Calculated properties

Calculations on the reaction Si2H6(g) → SiH3* + SiH3* (dissociative adsorption) at the two atoms of one dimer (bare As and bare As) on clean InAs(001)-β2(2×4) (the dimer is a top one, 2.96 nm² cell) with r2SCAN+rVV10 yield a length of the new Si-As bond in the product (shorter of two) of 2.34 Å and a length of the new Si-As bond in the product (longer of two) of 2.37 Å.